| formula | symmetry | functional | V/N [Å³/atom] |
|---|---|---|---|
| triclinic Hg6S2TeSe3 | P1, #1 | DFT (r2SCAN) | 29.3 |
| TiNbMoPt | F-43m | BEEF-vdW | 16.4 |